DFT results

crystal & space group & case & theory & remark & result \\
\hline
the gas-phase dissociative electron attachment e⁻ + Rh(OAc)3 → Rh(OAc)2⁻ + OAc & - & - & PBE0-D3(BJ)//ωB97X-D3(BJ) & not checked against measurements & 0 K thermochemical limit for the reaction 1.35 eV \\
AlN(10-10) passivated with one NH2 group on every outermost Al and one H atom on every outermost N & - & band of the rock of CH3 bonded to Si (the highest in wavenumber of 3 such; 3 modes per cell) at the reacting site after the step N-H* + SiMe3(NMe2) → N-SiMe3* + HNMe2, 0.9 nm² cell & r2SCAN+rVV10 & the product may have lower forms & contribution of the assigned motion to the band 79 % \\
Rh2Si & Pnma & stoichiometric crystal & PBEsol + transition-state theory with r2SCAN vibrations & the same calculation in r2SCAN missed its lab check on diffusion in compounds; a lower path may exist & E_a of the formula-unit net-transport diffusivity (not tracer) at 300 °C, ∥ b 4.33 eV; common logarithm of the b-axis net-transport diffusivity (not the tracer value) of whole formula units in cm²/s at 100 °C -57.5; common logarithm of the b-axis net-transport diffusivity (not the tracer value) of whole formula units in cm²/s at 300 °C -37.2; common logarithm of the b-axis net-transport diffusivity (not the tracer value) of whole formula units in cm²/s at 400 °C -31.5 \\
AbA BcB-stacked MoS2 bilayer at 0° twist & - & under a vertical pressure of 1 GPa, sites lettered from the bottom, anions in capitals & rev-vdW-DF2 & not checked against measurements; sensitive to the choice of valence shells & interlayer gap Δz between the interfacial atomic planes 2.910 Å \\
AlH(CH3)(ads) → AlH(ads) + CH3(ads) on γ-TiAl(110) with Al termination & - & - & optB88-vdW//rev-vdW-DF2 & the same calculation in rev-vdW-DF2 missed its lab check; no saddle was found on the path & peak energy of the proposed reaction pathway with respect to the adsorbed reactant 0.48 eV \\
CH3F on OH/H-terminated Si(100)-(2×1), one of each per dimer, with the OH groups all on one side of the dimer row & - & coverage 0.85 per nm², intact & HSE06-D3//r2SCAN+rVV10 & not checked against measurements & binding energy to the surface (negative if bound) -0.31 eV \\
the (321) twin boundary in β-Sn & - & - & r2SCAN & this method missed its lab check; r2SCAN puts another bulk phase lower; the boundary is a wide layer; sensitive to the k-points & grain boundary energy 0.223 J m⁻²; grain boundary excess volume per unit area 0.28 Å \\
HfSiO4 glass & - & reaction Si-O + H2O → Si-OH + H-O of one molecule with one Si-O bond, at one 1.65 Å bond picked for a low transition state, with the attacked Si bonded to 4 O, and the leaving O to 1 Si and 2 Hf at angles of 102° and 127° to the bond, at the transition state & r2SCAN+rVV10 & a learned potential made the glass; other bonds change too; the highest of 2 saddles; the attacked bond doesn't fully break; a higher saddle may lie on the way & Bader effective charge of the Si being attacked 3.21 e; net Bader charge on the departing O -1.45 e; Bader charge of the oxygen from the molecule -1.31 e; q_Bader(transferred H) 0.69 e \\
ZrO2 (polar orthorhombic, No. 29) doped with Nb on 6.25% of cation sites and N on 3.12% of anion sites & - & stress-free, one quasi-random Zr30Nb2O62N2 cell, single domain, axis 1 the long one and 3 along the polarization as counted from fluorite & PBEsol & not checked against measurements & elastic modulus C44 81 GPa; elastic modulus C55 83 GPa; elastic modulus C66 118 GPa \\
bare W(110) & - & reaction Hf(OiPr)4 → Hf(OiPr)3* + OiPr* (Hf(OiPr)4 = tetraisopropoxohafnium) at a full inhibitor layer of butanethiol (bound by BuSH → C4H9* + S* + ½ H2; 2.7 per nm²), less one molecule per cell,, 1.48 nm² cell & optB88-vdW//r2SCAN+rVV10 & not checked against measurements; the inhibitors move aside, over an unknown barrier & ΔE_rxn (separated reactants → adsorbed products) -1.56 eV \\
aqueous cleavage of the Si-Cl bond of Si(OSiH3)(OH)2-Cl (a cluster model of SiO2 with leftover Cl) by F⁻ & - & 3 further explicit waters, etchant at 1 mol/L, associative path & LC-ωPBE-D3(BJ)/SMD//B3LYP-D4 & this method missed its lab check & complexation free energy at 25 °C (reactant complex minus separated reactants) 12.4 kJ/mol; free energy of the Si–F bond-forming transition state TS1 relative to the isolated reactants at 25 °C 35.1 kJ/mol; Gibbs free energy change for forming the intermediate adduct from the separated reactants at 25 °C 4.5 kJ/mol; free energy of the second transition state (Si–Cl bond breaking) relative to the isolated reactants at 25 °C 7.2 kJ/mol; product-complex free energy at 25 °C, referenced to the free reactants -53.5 kJ/mol \\
In-Ga-Zn oxide (amorphous, 1:2:1 metal atomic ratio) & - & O atom (bonded to 1 In, 2 Ga and 1 Zn; 3.13 Å from the defect) at an O vacancy (charge 0; the missing O was bonded to 1 In, 2 Ga and 1 Zn; nearest metals Ga at 1.6 Å, In at 1.7 Å, Ga at 2.5 Å, Zn at 2.6 Å and In at 3.8 Å) & HSE06 on r2SCAN geometries & such values missed their lab check; a learned potential made the glass & C_Q (e²qQ/h) of ¹⁷O 2.04 MHz \\
4H-SiC & - & boron-on-silicon substitution paired with a carbon vacancy, in its lowest form at each charge & HSE06 & not checked against measurements & ΔE^f (q = +1, E_F = E_v, hydrostatic, ΔV/V_0 = -1.5%) -152 meV; ΔE^f (q = +1, E_F = E_v, hydrostatic, ΔV/V_0 = +1.5%) 137 meV; E_form(ε_biax = -2%) − E_form(ε_biax = 0), (001) plane, q = +1, E_F = E_V -639 meV; E_form(ε_biax = +2%) − E_form(ε_biax = 0), (001) plane, q = +1, E_F = E_V 640 meV; ΔE_form (-1% strain, uniaxial stress ∥ [100], q = +1, E_F at VBM, most stable orientation) -67 meV; ΔE_form (+1% strain, uniaxial stress ∥ [100], q = +1, E_F at VBM, most stable orientation) 152 meV \\
gas-phase dissociative ionization e⁻ + GeMe2Br → GeMeBr⁺ + CH3 + 2 e⁻ & - & - & PBE0-D3(BJ)//ωB97X-D3(BJ) & not checked against measurements & 0 K thermochemical limit for the reaction 10.31 eV \\
α-quartz SiO2 & - & iridium interstitial, net spin 0 μB at charge +3 and 1 μB at charge +2, in a metastable form at charge +2 & HISS & an unsure charge correction & offset ΔQ of the potential energy curve minima for charge states +3 and +2 7.13 amu^½ Å; maximum ionic displacement between the +3 and +2 charge states 0.32 Å \\
wurtzite AlN with B on 8.33% of the cation sites & - & stress-free, one quasi-random Al44B4N48 cell, single domain & r2SCAN+rVV10 & this method missed its lab check & piezo coefficient d33 4.6 pm/V; piezo coefficient d31 -1.9 pm/V; piezo coefficient d15 -1.9 pm/V; effective thin-film piezoelectric constant d33,f, clamped in plane, along c 3.51 pm/V \\
clean TiN(100) surface & - & C atom (in C5H5; bonded to H and 2 C, and to Ti of the surface; one of 2 alike) of the adsorbed product of the step RuCp2 → Ru(C5H5)* + C5H5*, coverage 0.86 per nm² & PBEsol ΔSCF on r2SCAN+rVV10 geometries & not checked against measurements; the product may have lower forms & ΔBE(C 1s) vs. C bonded to H, 2 C and Ru in RuCp2(g) after adding Φ of the adsorbate-free surface -2.90 eV \\
adlayer of dmpd on Ru(10-15) & - & 1.69 nm² cell, dmpd: 2,4-dimethylpentadienyl & optB88-vdW//rev-vdW-DF2 & not checked against measurements; a forced packing, past saturation & mean energy of formation per adsorbate from CH4(g) and H2(g) at 3.0 per nm² 5.01 eV \\
cyclo[CCCHCHCH] adsorbed on Co/Si-terminated CoSi(100) precovered with 16.2 Si per nm² & - & 1.17 nm² cell & rev-vdW-DF2 & this method missed its lab check on clean surfaces; the surface itself rearranges; the layer rearranges into a lower form than its reference; the layer is metastable & formation energy (reference species: CH4(g), H2(g)) 4.96 eV; coverage-induced change in adsorption energy from the clean surface (positive if weaker) -1.17 eV \\
gas-phase dissociation Ta(NEt2) → Ta + NEt2 & - & - & CCSD(T)//ωB97X-D3(BJ) & not checked against measurements; an atom's spin-orbit lowering may be too small & energy required to break the bond at T = 0 K 3.53 eV \\
β-Si3N4(0001) with NH2 and NH coverages of 6.0 and 6.0 nm⁻² & - & band of the bend of NH bonded to two Si (2 modes per cell) at the reacting site before the step N-H* + SiH2I2 → N-SiH2I* + HI, 1.5 nm² cell & rev-vdW-DF2 & not checked against measurements & per-cell infrared absorption intensity for light polarized normal to the surface 18 km/mol \\
SiN:H (Si-rich, amorphous, H content 13 at.%, model Si52N56H16) & - & reaction Si-N + HF → Si-F + H-N of one molecule with one Si-N bond, at one 1.71 Å bond picked as typical, with the attacked Si bonded to 1 H and 3 N, and the leaving N to 3 Si at angles of 115° and 118° to the bond & rev-vdW-DF2 on r2SCAN+rVV10 geometries & the same calculation in r2SCAN+rVV10 missed its lab check on reaction energies; the glass is a bond-switching model; the attacked bond doesn't fully break & energy change on reaction, starting from the free gas and the gas-free glass (negative when favoured) 0.85 eV \\
amorphous In-Ga-Zn oxide (In:Ga:Zn = 3:1:2) & - & Ga atom (bonded to 4 O at 1.81 to 1.88 Å) (the higher in coupling of 2 such), defect-free, quenched sample 7 & r2SCAN with semicore states & such values missed their lab check; a learned potential made the glass & gallium-71 quadrupolar coupling C_Q 14.7 MHz \\
Al & Fm-3m & in compression along [111], other stresses relaxed & r2SCAN & - & transverse strain ε_[1-10] under an applied compressive strain of 0.8% 0.2 %; transverse strain ε_[1-10] under an applied compressive strain of 2% 0.6 %; transverse strain ε_[1-10] under an applied compressive strain of 4% 1.3 %; transverse strain ε_[1-10] under an applied compressive strain of 6% 2.2 %; transverse strain ε_[1-10] under an applied compressive strain of 8% 3.1 %; transverse strain ε_[1-10] under an applied compressive strain of 10% 4.2 % \\
cubic BAs & F-43m & Cr on B's site, charge +1, 2 unpaired electrons, no free-carrier scattering, 1e20 defects/cm³ & HSE06 (partly with r2SCAN force constants) + T-matrix and Boltzmann transport & the same calculation in r2SCAN missed its lab check on dopants that give free carriers; leaves out scattering by the defect's spin or reorientation; from a small supercell, whose images affect the defect strongly & mode-averaged phonon-defect scattering rate at ν = 1.5 THz 1.4 ns⁻¹; mode-averaged phonon-defect scattering rate at ν = 2 THz 8.6 ns⁻¹; mode-averaged phonon-defect scattering rate at ν = 3 THz 160 ns⁻¹; mode-averaged phonon-defect scattering rate at ν = 4 THz 98 ns⁻¹; mode-averaged phonon-defect scattering rate at ν = 6 THz 79 ns⁻¹; mode-averaged phonon-defect scattering rate at ν = 8 THz 63 ns⁻¹ \\
MoHCp adsorbed on Mo(111) & - & - & rev-vdW-DF2 & this method missed its lab check & E_form (ref. Mo(s), CH4(g), H2(g)) 2.89 eV \\
monoclinic HfO2 & - & boron-on-hafnium substitution, charge 0, spin 1/2, about C1 symmetry, nucleus: Hf with 7 O at 2.03 to 2.20 Å, 2.18 Å from the atom with the most spin & r2SCAN on HSE06 geometries & the isotropic part lacks core polarization & A_iso(¹⁷⁷Hf) -21.3 MHz; ¹⁷⁷Hf dipolar HFC A_dip (A∥ = A_iso + 2A_dip) -0.70 MHz \\
BN & F-43m & carbon-on-boron substitution, charge 0, spin 1/2, about C3v symmetry, nucleus: B with 4 N at 1.55 to 1.56 Å, 2.35 Å from the atom with the most spin, mean of 3 alike & r2SCAN on HSE06 geometries & this charge is never the stable one & ¹¹B quadrupolar coupling constant C_Q 0.25 MHz; ∫(ρ↑ − ρ↓) dV over the atom's Voronoi cell 0.019 electrons \\
slab of Si0.5Ge0.5(100)-(2×1) with each dimer atom's dangling bond saturated by one Cl and a further 3.3 O atoms adsorbed per nm² & - & 1.23 nm² cell & r2SCAN+rVV10 & a rebuilt layer, which a real surface needn't reach; one random arrangement of the alloy & mean net atomic charge (Bader) of added O with 2 Si neighbours -1.68 e; d_O-Si (avg.), added O bound to 2 Si 1.632 Å \\
the aqueous cleavage of the Ga-P bond of Ga(OH)2(H2O)-PH2 (a cluster model of GaP) by acid hydrolysis with H3O⁺ & - & 4 further explicit waters, etchant at 1 mol/L, hydrolysis & r2SCAN-D4/SMD//B3LYP-D4 & this method missed its lab check; the change with temperature is unreliable; the metal has fewer neighbors than in many solids, so may react far more easily than its film; the metal may hold too few waters; ωB97M-V's barriers on metals are below measured ones & log10 of the Eyring rate constant per bond (s⁻¹) at 80 °C and 1 M etchant 4.8; log10 of the Eyring rate constant per bond (s⁻¹) at 160 °C and 1 M etchant 6.2 \\
Ni_Mo defect in a free-standing 2H-MoTe2 monolayer & - & - & HSE06 & the spin is unsure; such sites, shapes and spins missed their lab check & net magnetic moment from spin at q = +1 3 μ_B \\
Zr2Si & I4/mcm & silicon vacancy & RPBE + transition-state theory with r2SCAN vibrations & the same calculation in r2SCAN missed its lab check on diffusion in compounds; a lower path may exist & log10 D_defect (cm²/s) at 300 °C, in-plane (⊥ c) -45.4 \\